| crystal | space group | case | theory | remark | result |
|---|---|---|---|---|---|
| zinc-blende gallium(III) phosphide | F-43m, No. 216 | Si_Ga-Va_P associate, charge +1, spin 1/2, about Cs symmetry, nucleus: Si with 3 P at 2.29 Å, part of the defect and with the most spin | hybrid DFT (HSE06) | this charge is never the stable one; the isotropic part lacks core polarization | ²⁹Si isotropic hyperfine coupling constant -616 MHz; A_dip(²⁹Si) (A∥ = A_iso + 2A_dip) -38.4 MHz |
| amorphous HfO2 with 6.7×10¹⁴ F atoms/cm² | - | ligand transfer F* + CCl4 → Cl* + CFCl3, which hands Cl to a top Hf atom (originally bonded to 5 F and 1 O), 1.19 nm² cell | HSE06-D3(BJ)//r2SCAN+rVV10 | not checked against measurements; one patch of a glass that a learned potential made; the surface is metastable, as it has a lower form | adsorption energy of the unreacted molecule (negative = exothermic) -0.85 eV; energy of the separated products relative to the separated reactants -0.05 eV; energy of the adsorbed products relative to the separated reactants, before desorption -0.81 eV; reaction energy of the product desorption step 0.77 eV |
| Ga2O3 with an amorphous structure | - | O atom (bonded to 3 Ga; 2.85 Å from the defect) at interstitial H (charge +1; as a hydroxyl; nearest metals Ga at 2.3 Å, Ga at 2.3 Å, Ga at 2.5 Å, Ga at 2.5 Å and Ga at 3.1 Å) | HSE06 on r2SCAN geometries | such values missed their lab check; a learned potential made the glass | ¹⁷O NMR quadrupolar coupling parameter C_Q -4.30 MHz |
| a 4-atom Sb cluster on monolayer 1T-PtSe2 | - | unreacted with the surface | r2SCAN+rVV10 | this method missed its lab check | energy difference between heaped or upright and flat-lying structures (former minus latter) -1.57 eV |